Crystal	Space group	Method	Calculated band gap [eV]	lab value
Zn₅In₄As₄Te₅	#44	r2SCAN+rVV10	0.93	-
CuNiVO4	P-1	r2SCAN+U	1.31	-
SrAl12Sb6Se10	I-43m	HSE06	2.16	-
TlAu₈In₇Se₁₆	#81	HSEsol	2.10	-
CaY₂O₂	#139	HSE06	0.00	-
MgCoNi₁₂Si₁₁	#25	r²SCAN	0.00	-
Bi₂V₄O₁₃	#36	HSE06	2.36	-
orpiment (As2S3)	P21/c	HSE06	2.72	band gap 2.5 eV (monoclinic)